Calculated properties

## Hf₂TiSnO₈ (P2, No. 3)
PBE results
mixing enthalpy with respect to P2/c HfTiO₄ and P2/c HfSnO₄: 9.739 meV per atom